Simulation summary

Formula, Symmetry, Case, Method, Remark, Result
alpha-quartz SiO2, P3221, "F on O's site next to interstitial F, charge 0, C1 symmetry, local vibrational mode: the 2nd highest of 2, in a phonon gap", RPBE at r2SCAN's lattice, "its lab check passed, but had no case like this; may lie within the host's longitudinal optical band", harmonic wavenumber 869 cm-1
amorphous InGaZnO4, -, "O atom (bonded to 3 In and 1 Ga at 1.90 to 2.29 Å), defect-free, quenched sample 5", LAK on r2SCAN geometries, such values missed their lab check; a learned potential made the glass, quadrupole coupling C_Q of ¹⁷O -3.10 MHz